At the DFT-PBEsol level, InGaAl2SbAs3 in Pm, No. 6 shows a lattice constant a of 7.230 angstrom, a b of 4.157 angstrom, a lattice parameter c of 7.231 angstrom, a crystallographic density D$_x$ of 4.738 g/cm³, a ⟨d$_{NN}$⟩ of 2.524 angstrom and a β angle of the conventional unit cell of 109.4 degrees. At the PW91 level, Zn$_3$As$_2$ in Pn$\bar{3}$m (at 6 GPa) (remark: doubtful) shows a density of electronic states g(E) within roughly 0.2 eV on either side of the Fermi level of 0.149 states/eV per atom.